DFT results

| Compound | Space group | Case | Method | Atomic volume [Å³ per atom] |
|---|---|---|---|---|
| Ga2AlBSb4 | P3m1 | - | MACE-MPA-0 (machine-learned potential) | 26.8 |
| Pt3Te4Se2 | R3, rhombohedral | - | r2SCAN+rVV10+SOC | 23.7 |
| Al4PBiSb2 | P-4m2, tetragonal | - | r2SCAN-L | 27.4 |
| Cs2PbF6 | P-3m1, trigonal | at p = 1.5 GPa | PBE0 | 19.5 |
| Mg4Nb2Pd3Au3 | I4/mmm | - | DFT-HSE06 | 16.5 |
| SrRhSn | P4/nmm, tetragonal | under uniaxial strain of +3% in the [110] direction | DFT-r2SCAN | 26.1 |
| ZrTiB4 | P6/mmm, hexagonal | (1,1) superlattice | DFT-HSE06 | 9.3 |
| MgMn3SeTe3 | C2, monoclinic | - | PET-OMat-S (machine-learned potential) | 31.1 |
| ZrSiGe2O8 | Immm, orthorhombic | at p = 5 GPa | DFT-PBEsol | 9.7 |
| HfAuCu4 | F-43m, cubic | - | DFT-PBEsol | 13.4 |
| YSc3Al4Si4 | Cm | - | DFT-r2SCAN | 17.8 |
| Ti4Ta4SiGe3 | Amm2 | -2.4% biaxial strain in the (100) plane | DFT-PBEsol | 16.0 |